r2SCAN+rVV10 gives the band of the bend of OH bonded to Si (mixed with the Si-O stretch of OH bonded to Si; motion of the slab's own bonds; the lower in wavenumber of 2 such; one mode per cell) at the reacting site before the step O-SiHCl2* + H2O → O-SiHCl(OH)* + HCl (earlier: SiHCl3 binds at O-H and loses Cl as HCl) on SiO2 (amorphous, surface OH: 4.1 nm⁻²) (lateral cell size 1.5 nm²) (remark: one small patch, and a learned potential made the glass) a weight of the assigned motion in the band of 36 %.
DD-PBE0 on HSE06 geometries predicts that a Mg–vacancy defect pair (Mg_{Hf}–V_{O}) in monoclinic hafnium dioxide (charge +1, spin 1/2, on the O site with 3 Hf at a mean 2.08 Å, about C1 symmetry, nucleus: Hf with 7 O at 2.04 to 2.28 Å, 2.28 Å from the atom with the most spin) (remark: this charge is never the stable one) has a spin-up minus spin-down electron count in the atom's Voronoi cell of -0.010 electrons.
r2SCAN+rVV10//rev-vdW-DF2 gives cyclo[C(CHC)CHCHCHCHCH] adsorbed on Ru(0001) (remark: the same calculation in rev-vdW-DF2 missed its lab check) a ΔE_form (ref. CH4(g) and H2(g)) of 6.70 eV.
r2SCAN with half a core hole gives an O atom (neighbours Zn at 1.90 Å (which has 4 O), Zn at 1.97 Å (4 O), Zn at 2.01 Å (4 O), In at 2.27 Å (6 O)) in melt-quenched amorphous InGaZnO4 (quench rate 270 K/ps) (quenched, defect-free, sample ID 3, 1 eV broadening applied, energy calibrant: measured ZnO peak) (remark: not checked against measurements; a learned potential made the glass) an O K-edge XANES peak height (absolute cross section, peak 1 of 3) of 1.01 Mb, an O K-edge absorption cross section at the 2nd of 3 peaks of 1.11 Mb and a σ_peak (O K-edge XAS, peak 3 of 3) of 0.44 Mb.
scalar-relativistic r2SCAN predicts that a pair of neutral F and Pt atoms in vacuum (collision: head-on, energy: CM frame, electronic state: lowest found) (remark: not checked against measurements) has a r_min(E = 1000 eV) of 0.507 angstrom and a r_min(E = 3000 eV) of 0.3453 angstrom.
transition-state theory on HSE06-D3(BJ)//r2SCAN+rVV10 with a ωB97M-V cluster correction predicts that the reaction O-H* + SiH3(NiPr2) → O-SiH3* + HNiPr2 (first ligand exchange) on Si(100)-(2×1), with one OH and one H on each dimer, and every OH on the same side of the row (1.18 nm² cell) (remark: r2SCAN+rVV10 missed its lab check on barriers) has a log10 of the rate constant (s⁻¹) for reaction from the adsorbed state at 100 °C of 6.7, a log10 of the rate constant (s⁻¹) for reaction from the adsorbed state at 200 °C of 7.8, a log10 of the rate constant (s⁻¹) for reaction from the adsorbed state at 300 °C of 8.6 and a log10 of the rate constant (s⁻¹) for reaction from the adsorbed state at 400 °C of 9.1.